Simulation summary

ωB97M-V/C-PCM//B3LYP-D4 run on HF-induced Si–Si bond scission in the silicon model cluster SiH2(OH)–SiF3 in the aqueous phase, 3 further explicit waters, etchant at 1 mol/L, associative path (remark: this method missed its lab check) finished: Gibbs energy barrier at 25 °C (largest rise from the reactants or any minimum reached first, even off the path) = 42.4 kJ/mol, log10 of the Eyring rate per bond in s⁻¹ (25 °C, 1 mol/L of etchant) = 5.4
r2SCAN+rVV10 run on nitrogen ad-atom on a single freestanding sheet of 2H-phase MoTe2 finished: most stable charge with Fermi level in mid gap = 0.00 e
r2SCAN+rVV10 run on free-standing ZrO2 slab (parent phase: polar orthorhombic Pca21, orientation: (001), cation layers: 6), polar axis c, with 1 × (O replaced by NH) on each face per 27 Å² cell, faces named by its polarization as cut (remark: not checked against measurements; the film left that phase as it relaxed, and what it became depends on the search; sensitive to the arrangement of H) finished: vacuum level at the polarization's positive face minus that at its negative face = 0.00 eV
DFT-PBEsol run on amorphous SiO2 with 4.1 OH per nm², band of the Si-O stretch of O bonded to Hf and Si (the lower in wavenumber of 2 such; one mode per cell) at the reacting site after the step O-H* + O-Hf(NEtMe)3* → (O)2Hf(NEtMe)2* + HNEtMe (earlier: Hf(NEtMe)4 binds at O-H and loses NEtMe as HNEtMe), 1.5 nm² cell (remark: not checked against measurements; one small patch, and a learned potential made the glass; the product may have lower forms; rough, from few k-points) finished: infrared intensity (per cell, summed over both in-plane directions) = 700 km/mol
ωB97M-V/C-PCM//B3LYP-D4 with no outer waters run on the aqueous equilibrium [Mn(H2O)6]²⁺ + C2H3O2⁻ ⇌ [Mn(C2H3O2)(H2O)4]⁺ + 2 H2O, ligand, in any protonation state: acetate (remark: the same calculation in ωB97M-V/SMD missed its lab check) finished: log10 of the binding constant at 25 °C = 10.9
B2GP-PLYP-D3(BJ)//ωB97X-D3(BJ) run on gas-phase dissociative ionization e⁻ + SiCl2(NMe3) → SiCl(NMe3) + Cl⁺ + 2 e⁻ (remark: not checked against measurements) finished: thermochemical threshold energy at 0 K = 17.29 eV
B2GP-PLYP-D3(BJ)//ωB97X-D3(BJ) run on the gas-phase dissociative ionization e⁻ + CH3CHF2 → CHF2CH2⁺ (rearranged) + H + 2 e⁻, parent molecule: 1,1-difluoroethane (remark: this method's mean absolute error is over its lab check's limit) finished: thermochemical threshold energy at 0 K = 11.94 eV
RPBE//r2SCAN+rVV10 run on β-Si3N4(0001) surface with 6.0 NH2/nm² and 6.0 NH/nm², reaction N-H* + AlCl3 → N-AlCl2* + HCl (first ligand exchange), 1.50 nm² cell (remark: not checked against measurements) finished: adsorption energy before reaction (negative if bound) = -1.35 eV, reaction energy (from the separated reactants to the separated products) = 0.09 eV, reaction energy (from the separated reactants to the separated products, at the best site found) = 0.10 eV, reaction energy (from the separated reactants to the adsorbed products, before desorption) = 0.00 eV, desorption energy of the gaseous product = 0.09 eV
DFT-HSE06 run on amorphous Ga-Zn-O with Ga:Zn = 1:2, O vacancy holding one H (charge 0; as H on metal; the missing O was bonded to 4 Zn; nearest metals Zn at 1.7 Å, Zn at 2.0 Å, Zn at 2.3 Å, Zn at 2.7 Å and Zn at 3.2 Å) (remark: not checked against measurements; a learned potential made the glass; it may ionize in a larger cell) finished: energy relative to the mean of the two neighbouring charge states (positive if this form is never stable) = 0.37 eV
r2SCAN ΔSCF on r2SCAN+rVV10 geometries run on bare RuAl (110) substrate, Mo atom (bonded to 6 F, and to Ru of the surface) of intact adsorbed MoF6, coverage 1.00 per nm² (remark: not checked against measurements; partly dissociated, with a bond stretched by over 18%; at best metastable, as a reacted form is lower; less sure for a transition metal in a compound) finished: core-level Mo 3d5/2 binding-energy shift (relative to Mo bonded to 6 F in gaseous MoF6, after adding the adsorbate-free surface's work function) = -8.71 eV, initial-state part of the Mo 3d5/2 shift (relative to Mo bonded to 6 F in gaseous MoF6, after adding the adsorbate-free surface's work function) = -4.08 eV, final-state (screening) part of the Mo 3d5/2 shift (relative to Mo bonded to 6 F in gaseous MoF6, after adding the adsorbate-free surface's work function) = -4.63 eV
binary-encounter-Bethe (BEB) theory on Hartree-Fock orbitals with an ωB97M-V threshold run on gaseous Si(SiCl3)Cl2, name: dichloro(trichlorosilyl)silicon (remark: not checked against measurements) finished: total electron-impact ionization cross section at 70 eV = 19.9 Å², total electron-impact ionization cross section at 100 eV = 19.1 Å², total electron-impact ionization cross section at 200 eV = 14.7 Å², total electron-impact ionization cross section at 500 eV = 8.39 Å², total electron-impact ionization cross section at 1000 eV = 5.02 Å²
DFT-HSE06 run on orthorhombic CuMg2 (Fddd), with a the shortest axis and c the longest (remark: not checked against measurements) finished: ballistic conductance per area (across the (001) plane) = 0.488 ×10¹⁵ S/m², ballistic conductance per area (across the (100) plane) = 0.597 ×10¹⁵ S/m², ballistic conductance per area (across the (010) plane) = 0.528 ×10¹⁵ S/m², ballistic conductance per area (across the (110) plane) = 0.574 ×10¹⁵ S/m², ballistic conductance per area (across the (101) plane) = 0.592 ×10¹⁵ S/m², ballistic conductance per area (across the (011) plane) = 0.514 ×10¹⁵ S/m²